Calculated properties

[GGA-PBEsol] tetragonal CoAg (No. 129): magnetic moment = 0.8 μB per atom
[HSE] cubic DyPtPb (No. 216) (remark: not the ground state): magnetic moment = 1.8 μB per atom